First-principles data

vdW-DF3-opt2 run on MoPd2Au2 in P-3m1, no. 164, (10-10) slab, thickness t = 9.7 Å finished: electronic DOS in a window of about ±0.2 eV centered on the Fermi energy = 0.670 states/eV per atom
r2SCAN+rVV10 run on TiTa3V8 in P3m1, no. 156, neutral vanadium-on-tantalum antisite (next to 3 Ta, 1 Ti and 12 V), vs. pure elements, 36 atoms/cell finished: formation energy E_f = 0.78 eV
rVV10 run on SnTeS4 in P2/m, no. 10, 2D sheet, 1 ML finished: calculated minimum direct band gap = 1.135 eV
hybrid DFT (HSE06) run on Sr2NF in Fd-3m, (001) surface, 7.9 Å film finished: surface energy γ = 0.49 J/m^2
DFT-PBEsol run on Sr2CdO3 in Immm, no. 71, neutral oxygen-site vacancy (VO) (site 2 of 2), vs. pure elements, 30 atoms/cell finished: formation energy E_f = 4.43 eV
r2SCAN+D3(BJ) run on Ti5Zn2Al in I4/mmm, (100) surface, 9.9 Å film finished: electronic DOS in a window of about ±0.2 eV centered on the Fermi energy = 1.112 states/eV per atom
HSE12s run on Pd4Au3Sn in I4/mmm, (100) surface, 6.3 Å film (remark: doubtful: it includes the strain energy of another functional's geometry) finished: surface energy γ = 1.09 J/m^2
r2SCAN+SOC run on TiV3 in Fm-3m, Mg substituting for Ti, 1 in 8 finished: electronic DOS in a window of about ±0.4 eV centered on the Fermi energy = 1.614 states/eV per atom
DFT (r2SCAN) run on Ge2SbSe3 in P21/m (remark: doubtful: it includes the strain energy of another functional's geometry) finished: formation enthalpy = -0.14 eV per atom
rVV10 run on AuInTe2 in Pbcn, no. 60, neutral lithium interstitial defect (Li_i), vs. pure elements, 32 atoms/cell (remark: doubtful) finished: formation energy E_f = -0.86 eV
TM run on Al3B2P4As in Cm, no. 8, germanium incorporated on the aluminum sublattice (GeAl) (next to 1 As and 3 P), substitution level 1/21 (remark: doubtful: it includes the strain energy of another functional's geometry) finished: energy of substitution = 1.35 eV
r2SCAN+rVV10 run on BaMnO3 in R3m, no. 160 finished: maximum site-projected spin moment = 2.564 μB; vs measured: BaMnO3 (hexagonal, P63/mmc): ordered moment 3 μB (for Mn, 1.8 K)
DFT-PBEsol run on Cr2Pd9Zn in P4/mmm, no. 123, titanium incorporated on the chromium sublattice (TiCr), substitution level 1/8 (remark: not the ground state) finished: cell parameter a = 3.840 Å, unit-cell edge length c = 11.54 Å, mean distance between the dopant and its 12 nearest neighbours = 2.711 Å, volume change per atom = 0.301 %
DFT-PBEsol run on SrAuP in I41md, no. 109, (100) slab, thickness t = 10.7 Å finished: calculated VBM–CBM gap = 0.00 eV
r2SCAN+rVV10 run on V2WMo2 in R-3m, (10-11) surface, 3.6 Å film finished: work function = 3.82 eV
MS0 run on TiCo4Au in F-43m, no. 216, copper incorporated on the gold sublattice (CuAu), substitution level 1/4 (remark: doubtful: it includes the strain energy of another functional's geometry) finished: energy of substitution = 0.67 eV
hybrid DFT (HSE06) run on Nb5Ni, (010) film, about 13 Å thick ({110} on the underlying cubic axes), with V for the outermost Nb finished: work function = 4.34 eV
DD-RSH-CAM run on BaTlO6I in P312, no. 149, neutral thallium self-interstitial (Tl_i), simulation box of 27 atoms (remark: doubtful: a hybrid seldom loses a moment, so this one has probably kept a false state from its start) finished: calculated largest energy gap near the Fermi level = 1.645 eV, calculated energy gap between occupied and unoccupied states = 0.000 eV, net magnetic moment of the simulation cell (spin only) = 0.000 μB, maximum site-projected spin moment = 0.002 μB
EV93 run on Li4NpO5 in I4/m, no. 87, neutral lithium-site vacancy (VLi), simulation box of 30 atoms finished: net magnetic moment of the simulation cell (spin only) = 1.998 μB, maximum site-projected spin moment = 0.920 μB
optPBE-vdW run on LaIrAl in Pnma, no. 62, (010) slab, thickness t = 8.5 Å finished: work function = 3.14 eV
DFT-PBEsol run on CuAgHgSnS2Se2 in P1, no. 1 finished: calculated VBM–CBM gap = 0.00 eV
LDA (VWN) run on BaFe2Si2 in I4/mmm, no. 139, (101) slab, thickness t = 11.4 Å finished: electronic DOS in a window of about ±0.2 eV centered on the Fermi energy = 0.979 states/eV per atom, DOS spin polarization near E_F = -36.53 %, maximum site-projected spin moment = 1.601 μB
DFT-PBEsol run on HfSn2GeO8 in Immm, no. 71, (010) slab, thickness t = 10.0 Å finished: ionization potential = 6.96 eV
optB88-vdW run on Zr6VGa2 in P-62m, (10-10) surface, 13.0 Å film finished: electronic DOS in a window of about ±0.2 eV centered on the Fermi energy = 1.094 states/eV per atom